## GeCSi6 in Cm
DFT (PBEsol) results
remark: doubtful: the cell and its end members may not have kept one structure
mixing energy relative to GeSi3 and CSi3 in the C2/m structure: -133.5 meV atom⁻¹